Within r²SCAN, Ta₃Nb₂MoC₆ (P3m1) is found to have an atomic volume of 11 Å^3/atom.

MnCoNbSi2 (I-4m2) was studied in SOGGA (remark: not the ground state), where its magnetization M equals 0.5 μB per atom.

Zr₃Fe₈Zn (R3m) (AFM stacking of FM (112̄0) layers) was studied in GGA-PBEsol, where its DOS within ~0.4 eV of EF equals 1.438 states/eV per atom, its spin polarisation of the electronic states near the Fermi level equals -0.58 %, its maximum spin magnetic moment on a single atom equals 1.099 μ_B and its energy difference E − E(FM start) equals 125.4 meV per Fe atom.

TiTaCo₃Ir (R3m) was studied in mBEEF, where its magnetization M equals 0.5 μB per atom.